First-principles data

At the B2GP-PLYP-D3(BJ)//ωB97X-D3(BJ) level, the gas-phase dissociative electron attachment e⁻ + In(allyl)Me → In(allyl)⁻ + CH3 (remark: not checked against measurements) shows a thermochemical threshold energy at 0 K of 0.53 eV.
According to LAK with a full core hole on r2SCAN geometries, an O atom (neighbours In at 2.06 Å (which has 5 O), In at 2.10 Å (5 O), In at 2.13 Å (5 O); 2.61 Å from the defect) at an O vacancy (charge 0; the missing O was bonded to 2 In and 2 Ga; nearest metals Ga at 1.5 Å, Ga at 1.7 Å, In at 2.3 Å, In at 2.4 Å and Ga at 3.4 Å) in amorphous multicomponent oxide with In, Ga and Zn cations in a mole ratio of 4:1:1 (remark: such values missed their lab check; a learned potential made the glass; the structure isn't a minimum in HSE06) has a shift of the onset of the O K-edge absorption (relative to the same atom without the defect) of -0.22 eV and a shift of the centroid of the O K-edge absorption (relative to the same atom without the defect) of -0.07 eV.
At the r²SCAN level, interstitial hydrogen in amorphous InGaZnO4 (charge state -1, hydroxyl group, O–Zn bonds 2.08 and 2.26 Å, O–In bond 2.22 Å, nearest H···O contact 2.47 Å) (remark: a learned potential made the glass; this method's wavenumbers just missed their lab check) shows a harmonic O-H stretch wavenumber of 3696 cm-1, a O-H bond length of 0.969 Å and a Bader charge of H of 0.56 e.
According to LAK ΔSCF on r2SCAN geometries, an In atom (with a share of the trapped electrons; neighbours O at 2.10, 2.16, 2.21 and 2.26 Å; nearest metal Ga at 2.53 Å; 4.94 Å from the defect) at interstitial H (charge -1; as a hydroxyl; nearest metals Ga at 2.6 Å, In at 2.6 Å, In at 2.6 Å, In at 2.7 Å and In at 3.2 Å) in amorphous InGaO_x (In/Ga = 1/1) (remark: not checked against measurements; a learned potential made the glass; it may ionize in a larger cell; metals trap two of the electrons, and in HSE06 such forms are almost never as stable as charge +1; without the cell's charged background, about 0.2 eV higher per unit of positive charge) has a core-level In 3d binding-energy shift (relative to its element's mean in the defect-free film) of -0.69 eV.